Task: estimate the r²SCAN+rVV10 result for the (0001) surface of LiBiTeSe (R3m, rhombohedral) (remark: may be polar).
Answer: surface energy γ 0.5 J m⁻²